Compound	Method	Energy referenced to the starting point [eV]
MoS2: monolayer MoS2 with 1 Cl and 1 H added, and 1 S removed, structure 6065c4	PBEsol	-0.39
Ru: the Ru(0001) surface with 4 Cl added, structure 0af9be	PBEsol	-3.30
SiO2: α-quartz with 2 C, 1 O and 2 H added, structure 20450a	DFT-r2SCAN	-8.42
Al2O3: α-Al2O3 with 1 C, 1 N and 1 O added, and 2 Al removed, in charge state −1, structure 8d2957	PBEsol	-1.89
SiC: 4H-SiC with 2 C, 1 F and 1 N added, in charge state +1, structure 0fb07e	PBEsol	-3.71
AlN: AlN with 1 C and 2 O added, and 2 N removed, in charge state −2, structure 4df0c4	DFT-r2SCAN	-1.96
Si: silicon with 2 Sn added and 3 Si removed, structure 9069bd	PBEsol	0.01
GaN: GaN with 1 F, 1 O and 2 H added, and 1 Ga and 1 N removed, in charge state −1, structure c59cad	PBEsol	-6.72
MgO: MgO with 1 B, 1 O and 2 H added, and 2 Mg removed, in charge state −1, structure 67a76a	PBEsol	-1.06
HfO2: monoclinic HfO2 with 1 C, 1 F and 3 H added, and 1 O removed, structure 70d9c1	PBEsol	-3.89
In2O3: In2O3 with 1 N and 2 Sn added, and 2 In removed, in charge state +1, structure 62d6f4	PBEsol	0.20
InSe: monolayer InSe with 2 O added and 1 Se removed, structure 8eee46	PBEsol	-0.75